DFT results

Sn3Ag2Ni2 (Amm2)
functional: DFT (r2SCAN)
E_form: 0.2 eV atom⁻¹